{"formula": "amorphous In-Ga-O with In:Ga = 1:5", "case": "Ga atom (bonded to 4 O; 3.69 Å from the defect) at an O vacancy holding one H (charge -1; as H on metal; the missing O was bonded to 3 Ga; nearest metals Ga at 1.6 Å, Ga at 1.8 Å, Ga at 2.5 Å, Ga at 3.4 Å and Ga at 3.6 Å)", "xc": "r2SCAN meta-GGA", "remark": "not checked against measurements; a learned potential made the glass; metals trap two of the electrons, and in HSE06 such forms are almost never as stable as charge +1; without the cell's charged background, about 0.2 eV higher per unit of positive charge; with the core hole its sign may differ", "initial-state Ga 1s binding-energy shift (relative to its element's mean in the defect-free film) [eV]": 0.01, "initial-state Ga 1s binding-energy shift (relative to the same atom without the defect) [eV]": -0.09}